{"compound": "BaCuF₇Fe", "space_group": "C2, monoclinic", "method": "r2SCAN+U shifted to the HSE06 gap", "n (λ = 589 nm, E nearly ⊥ ab)": 1.55, "b-axis refractive index at 589 nm": 1.55, "RI at 589 nm (vibration direction 8° from a)": 1.58}
{"compound": "Ag₂S₂SeSn", "space_group": "Cmc2₁, orthorhombic", "method": "r2SCAN+rVV10 shifted to the HSE06 gap", "refractive index along the a axis at 589 nm": 3.13, "b-axis refractive index at 589 nm": 2.93, "index of refraction for c-polarized light (589 nm)": 2.91}
{"compound": "CdF₈Tl₆", "space_group": "R3̄, rhombohedral", "method": "r2SCAN shifted to the HSE06 gap", "refractive index for 589 nm light polarised normal to the c axis": 1.99, "index of refraction for c-polarized light (589 nm)": 2.10}
{"compound": "AgF₆Rh", "space_group": "P2₁/c, monoclinic", "method": "r2SCAN shifted to the HSE06 gap", "b-axis refractive index at 589 nm": 1.09, "refractive index along the a axis at 589 nm": 1.18, "refractive index n for 589 nm light polarised normal to (001)": 2.14}
{"compound": "Li₅O₅Ta", "space_group": "C2/m, monoclinic", "method": "r2SCAN shifted to the HSE06 gap", "b-axis refractive index at 589 nm": 1.84, "RI at 589 nm (vibration direction 19° from a)": 1.85, "n (λ = 589 nm, E at 37° to c)": 1.87}
{"compound": "CoO₆Sr₃Y", "space_group": "R3̄c, rhombohedral", "method": "r2SCAN+U shifted to the HSE06 gap", "refractive index for 589 nm light polarised normal to the c axis": 1.99, "index of refraction for c-polarized light (589 nm)": 2.09}
{"compound": "F₇O₅V₄", "space_group": "P1, triclinic", "method": "r2SCAN+U shifted to the HSE06 gap", "principal refractive index at 589 nm (40° from b)": 2.00, "RI at 589 nm (vibration direction 42° from a)": 2.11, "n (λ = 589 nm, E at 30° to c)": 2.23}
{"compound": "Br₆NpPbTl", "space_group": "Cc, monoclinic", "method": "r2SCAN+rVV10 shifted to the HSE06 gap", "index of refraction for c-polarized light (589 nm)": 2.03, "refractive index along the a axis at 589 nm": 2.13, "b-axis refractive index at 589 nm": 2.15}
{"compound": "molybdenite (MoS₂)", "space_group": "P6₃/mmc, hexagonal", "method": "r2SCAN+rVV10 shifted to the HSE06 gap", "refractive index for 589 nm light polarised normal to the c axis": 4.98, "index of refraction for c-polarized light (589 nm)": 3.13, "observed": "refractive index 4.33 (2H molybdenite, at 589 nm, in the basal plane), refractive index 4.7 (hexagonal, at 589 nm, single value for anisotropic crystal)"}
{"compound": "C₁₄H₈Br₆", "space_group": "P1̄, triclinic", "method": "r2SCAN+rVV10 shifted to the HSE06 gap", "RI at 589 nm (vibration direction 28° from a)": 1.82, "n (λ = 589 nm, E at 49° to c)": 2.06, "n (λ = 589 nm, E at 48° to c)": 2.19}
{"compound": "Cl₄HgW", "space_group": "P1̄, triclinic", "method": "r2SCAN+U+rVV10 shifted to the HSE06 gap", "n (λ = 589 nm, E at 42° to c)": 2.21, "principal refractive index at 589 nm (43° from b)": 2.25, "RI at 589 nm (vibration direction 41° from a)": 2.88}
{"compound": "Fe₂S₃Tl", "space_group": "P2₁/m, monoclinic", "method": "r2SCAN shifted to the HSE06 gap", "RI at 589 nm (vibration direction 34° from a)": 2.71, "n (λ = 589 nm, E at 47° to c)": 3.23, "b-axis refractive index at 589 nm": 3.28}